Ga7Al3 [C2/m], (100) surface, 22.2 Å film by SOGGA -> work function φ 4.11 eV
ordered SrSe0.25Te0.75 [Cmmm] by LAK -> calculated band gap E_g 2.32 eV
yttrium rhodium nickel silicide (YRh2NiSi2) [Imma], nickel-site platinum, 1 in 6 by PET-OMat-S (machine-learned potential) -> substitutional energy -0.31 eV
intermetallic MgPtPdAu [Pmmm], magnesium-site cadmium, 1 in 8 by PBEsol -> electronic DOS in a window of about ±0.4 eV centered on the Fermi energy 0.606 states/eV per atom
Al2Ga4BiScN8 [Pm] by WC (remark: doubtful: it includes the strain energy of another functional's geometry) -> formation energy from the elements -0.60 eV per atom
cadmium mercury zinc sulfide (CdHgZnS3) [P21], (100) surface, 12.0 Å film by HSE06 -> calculated band gap E_g 2.36 eV
LaZrNO2 [Pnma], C substituting for N, 1 in 8 by PBEsol (remark: doubtful) -> M_tot per cell 0.272 μB, max. atomic spin moment m_s 0.113 μB
intermetallic Ba3In5 [P63/mmc], indium-site lead (3-fold site), 1 in 20 by r2SCAN -> substitutional energy -0.26 eV